Simulation summary

Compound  Space group  System  Method  Remark  Result
amorphous oxide with a metal composition of In:Ga:Zn = 2:1:2  -  Zn atom (bonded to 4 O; 3.62 Å from the defect) at an O vacancy holding one H (charge -1; as H on metal; the missing O was bonded to 1 In, 1 Ga and 1 Zn; nearest metals Ga at 1.8 Å, Zn at 1.9 Å, Zn at 2.5 Å, In at 2.7 Å and Ga at 3.6 Å)  LAK on r2SCAN geometries  such values missed their lab check; a learned potential made the glass; it may ionize in a larger cell; metals trap two of the electrons, and in HSE06 such forms are almost never as stable as charge +1  quadrupole coupling C_Q of ⁶⁷Zn 20.1 MHz
Si0.5Ge0.5(100)-(2×1):Cl surface with one Cl bonded to each dimer atom  -  one impact of a neutral 25 eV Xe atom, normal incidence aimed 0.53 Å from Cl and 1.22 Å from Ge, the first 2.0 Å above the top and the second at the top, slab at 0 K  r2SCAN molecular dynamics  the slab is thin for this impact; one trajectory, not a mean  greatest depth of the Xe (below the host's highest atom, negative above it) -1.03 Å
amorphous In-Ga-Zn oxide (In:Ga:Zn = 1:4:1)  -  O atom (bonded to 1 In and 2 Ga; to 2 Ga and 1 Zn without the defect; 2.51 Å from the defect) at an O vacancy (charge +2; the missing O was bonded to 1 In and 2 Ga; nearest metals Ga at 2.1 Å, In at 2.1 Å, Ga at 2.6 Å, Ga at 3.0 Å and In at 3.5 Å)  r²SCAN  such values missed their lab check; a learned potential made the glass  quadrupole coupling C_Q of ¹⁷O -4.04 MHz; field-gradient asymmetry η 0.85
amorphous oxide with a metal composition of In:Ga:Zn = 5:1:6  -  Zn atom (bonded to 5 O; 3.65 Å from the defect) at interstitial H (charge -1; as a hydroxyl; nearest metals Zn at 2.2 Å, Zn at 2.4 Å, In at 2.5 Å, Zn at 2.7 Å and In at 2.7 Å)  LAK on r2SCAN geometries  such values missed their lab check; a learned potential made the glass; it may ionize in a larger cell; metals trap two of the electrons, and in HSE06 such forms are almost never as stable as charge +1  quadrupole coupling C_Q of ⁶⁷Zn 25.9 MHz
Si–F bond cleavage in Si(OH)3-F by OH⁻ in aqueous solution  -  6 additional explicit water molecules, 1 M etchant, associative mechanism  ωB97M-V/C-PCM//B3LYP-D4  this method missed its lab check  Gibbs energy of the reactant complex relative to the separated reactants (25 °C) -32.3 kJ/mol; Gibbs energy of the first transition state relative to the separated reactants (Si-O forms and H transfer, 25 °C) 21.3 kJ/mol; Gibbs energy of the intermediate relative to the separated reactants (adduct, 25 °C) -25.9 kJ/mol; Gibbs energy of the second transition state relative to the separated reactants (Si-F breaks, 25 °C) -2.2 kJ/mol; Gibbs energy of the product complex relative to the separated reactants (25 °C) -44.0 kJ/mol
bare rutile TiO2(110)  -  ordered monolayer of the sulfonic acid C10H5F17O3S (R-SO3H → RSO3* + H*, R = 1H,1H,2H,2H-perfluorodecyl, H* on a surface anion), 3.49 molecules/nm², 2 per cell  rev-vdW-DF2  this kind of calculation missed its lab check; sensitive to the slab's thickness; such changes were mostly too negative  change in work function on coating (the step in the vacuum level, with no band bending) 1.10 eV
HfSiO4  I41/amd  Al on Si's site next to interstitial H, charge +1, spin 1/2, about C1 symmetry, nucleus: O with 1 Si at 1.63 Å and 2 Hf at 2.11 to 2.31 Å, 2.83 Å from the atom with the most spin  HSE06  -  isotropic ¹⁷O hyperfine coupling a -3.87 MHz; axial ¹⁷O hyperfine coupling b (A∥ = a + 2b) -4.35 MHz; net spin on the atom (in its Voronoi cell) 0.022 electrons; net s spin on the atom (in its PAW sphere) 0.001 electrons; net p spin on the atom (in its PAW sphere) 0.021 electrons
a-In-Ga-Zn-O (In:Ga:Zn = 3:2:1) containing an F_i defect  -  site where it relaxes to a fluoride ion in charge state -1, F coordinated to two In atoms at 2.16 and 2.26 Å, EF at the CBM, relative to ½F2  HISS  a learned potential made the glass; not checked against measurements; one site in one model  formation energy (charge -1) -3.98 eV
the gas-phase reaction GaH3(thf) → GaH3 + THF  -  thf: tetrahydrofuran  ωB97M-V//PBE0-D3(BJ)  this method missed its lab check  Gibbs energy of reaction at 500 K and 1 bar 0.0 kJ/mol; Gibbs energy of reaction at 700 K and 1 bar -28 kJ/mol
gas-phase dissociative ionization e⁻ + Hf(NMe2)3(OSiH3) → Hf(NMe2)3⁺ + SiH3O + 2 e⁻  -  -  PBE0-D3(BJ)//ωB97X-D3(BJ)  not checked against measurements  thermochemical threshold energy at 0 K 11.21 eV
wet-etch step in which aqueous F⁻ breaks the Ta-O bond of the Ta2O5 cluster model TaO(OH)2-OTaO(OH)2  -  no additional explicit waters, 1 M etchant, path with the incoming group binding the metal first  B3LYP-D4/C-PCM  this method missed its lab check; the metal has fewer neighbors than in many solids, so may react far more easily than its film; the metal may hold too few waters; with so few waters the barrier may be far off; ωB97M-V's barriers on metals are below measured ones; forms with a further bridge, which can be much lower, were left out  Gibbs energy rise at 25 °C (between the two points that set ωB97M-V's barrier) 66.6 kJ/mol
bond-breaking step SiH3SiH2SiH2* → SiH2SiH2* + SiH3* on the Mo/Si-terminated (110) slab of tetragonal MoSi2  -  -  harmonic transition-state theory on r2SCAN+rVV10//rev-vdW-DF2  the same calculation in rev-vdW-DF2 missed its lab check on barriers  log10 of the backward rate constant in s⁻¹ (300 °C, per site at unit coverages) 10.2
ligand redistribution MoO2F2(g) + BCl3(g) → MoO2ClF(g) + BCl2F(g)  -  -  transition-state theory with Eckart tunneling on PBE0-D3(BJ)//ωB97X-D3(BJ)  not checked against measurements  log10 of the rate constant in cm³ molecule⁻¹ s⁻¹ (100 °C, high-pressure limit) -17.0; log10 of the rate constant in cm³ molecule⁻¹ s⁻¹ (200 °C, high-pressure limit) -16.4; log10 of the rate constant in cm³ molecule⁻¹ s⁻¹ (300 °C, high-pressure limit) -16.1; log10 of the rate constant in cm³ molecule⁻¹ s⁻¹ (400 °C, high-pressure limit) -15.8
NH3 + F → NH2 + HF reaction with all species adsorbed on Pt(111)  -  -  harmonic transition-state theory on r2SCAN+rVV10//rev-vdW-DF2  the same calculation in rev-vdW-DF2 missed its lab check on barriers; a lower minimum lies just before the saddle  log10 of the forward rate constant in s⁻¹ (200 °C, per site at unit coverages) 6.4; log10 of the forward rate constant in s⁻¹ (300 °C, per site at unit coverages) 7.4; log10 of the forward rate constant in s⁻¹ (400 °C, per site at unit coverages) 8.2
clean IrO2(110) surface  -  etch step *Ir + *OH + HF(g) → *Ir-F + H2O(g) (HF turning OH into H2O; once the site has reacted with 1 HF), A = 1.20 nm² per surface cell  r2SCAN+rVV10  not checked against measurements; other bonds change too  reaction energy (from the separated reactants to the adsorbed products, before desorption) -1.22 eV
a-InGaZnO4 (6.9 OH/nm²)  -  band of the antisymmetric deformation of CH3 bonded to Ga (2 modes per cell) at the reacting site after the step O-GaMe2* + H2O → O-GaMe(OH)* + CH4 (earlier: GaMe3 binds at O-H and loses Me as CH4), A_cell = 1.2 nm²  r2SCAN+rVV10  such values missed their lab check in r2SCAN+rVV10; one small patch, and a learned potential made the glass; the product may have lower forms  harmonic wavenumber of the band's lowest mode 1448 cm-1; harmonic wavenumber of the band's highest mode 1453 cm-1
polar orthorhombic HfO2  Pca21, No. 29  vacancy-Si pair (V_{Hf}–Si_{Hf}), charge state -4, C1 symmetry  r²SCAN  -  bond length Si-O (the shortest at the defect) 1.581 Å; net spin moment 0 μB
ZrO2(100) thin-film capacitor (tetragonal P42/nmc polymorph) with Ta-terminated TaN(111) electrodes at zero bias (short circuit)  -  8 cation planes thick, clamped to the polar phase's lattice, pseudocubic indices, fourfold axis in the plane along the polar phase's long axis, rock-salt TaN strained to fit the film, abrupt single-domain model, at the narrower of its two interfaces  r2SCAN+rVV10  not checked against measurements; an electrode reconstructed  areal density of contacts from the film's O to the electrode's Ta 18.8 per nm²; shortest length of contacts from the film's O to the electrode's Ta 1.91 Å; mean length of contacts from the film's O to the electrode's Ta 2.19 Å; areal density of contacts from the film's Zr to the electrode's N 1.3 per nm²; shortest length of contacts from the film's Zr to the electrode's N 2.08 Å; mean length of contacts from the film's Zr to the electrode's N 2.08 Å
rutile SnO2  -  C atom occupying an O lattice site, charge state -1, 1 unpaired electron  r²SCAN  -  displacement of C from the lattice site 0.03 Å
GaAs  F-43m  O on As's site at the antiphase boundary on (110), after sliding sideways from the ideal structure, charge +1, relative to its site in the bulk  HSE06 on r2SCAN geometries (VASP)  not checked against measurements; the reference site may not be converged; the charge may not stay on the guest  site energy (1.1 Å from the fault's middle, beside 1 As and 3 Ga) 0.371 eV; site energy (3.0 Å from the fault's middle, beside 4 Ga) -0.233 eV
reaction ScCp2Cl* → Sc(cyclo[CCHCHCHCH])CpCl* + H* on Al/Sc-terminated Al3Sc(111) precovered with 5.4 C2H5 per nm²  -  lateral cell area: 2.03 nm²  harmonic transition-state theory on RPBE//rev-vdW-DF2  the barrier may be too high, as the path starts above the reactants' lowest state; may be too fast, as any rise to the separated fragments isn't counted  log10 of the reaction probability per collision from the gas (300 °C, if the layer doesn't block it) -38.2
amorphous In-Zn-O with In:Zn = 2:1  -  O atom (bonded to 2 In and 2 Zn; 3.50 Å from the defect) at an O vacancy (charge 0; the missing O was bonded to 1 In and 3 Zn; nearest metals Zn at 1.9 Å, In at 2.2 Å, Zn at 2.3 Å, Zn at 2.3 Å and In at 3.3 Å)  r²SCAN  not checked against measurements; a learned potential made the glass; includes a lasting rearrangement of the glass; with the core hole its sign may differ  initial-state O 1s binding-energy shift (relative to its element's mean in the defect-free film) -0.27 eV; initial-state O 1s binding-energy shift (relative to the same atom without the defect) -0.11 eV
free-standing (011) slab of polar orthorhombic (Pca21) ZrO2 with 8 cation layers  -  polar axis ∥ c, 1 O removed and 1 NH put in instead at each surface of a 38 Å² cell  HSE06 on r2SCAN+rVV10 geometries  not checked against measurements; the bare film is only metastable; it may have no barrier to the lower form; sensitive to the arrangement of H; only metastable  change in ionisation energy from the bare film (from the bulk band edge, mean of both faces) -0.10 eV
α-cristobalite SiO2(101) with a surface NH2 density of 4.9 nm⁻²  -  etch step (*O)3SiF + HF(g) → (*O)2SiF2 + *OH (HF breaking the Si-O back bond), 1.63 nm² slab model  r2SCAN+rVV10  this method missed its lab check on barriers; the surface is metastable, as it has a lower form  activation barrier (from the adsorbed state) 1.40 eV; transition-state energy (relative to the separated reactants) 0.72 eV; reverse barrier 0.69 eV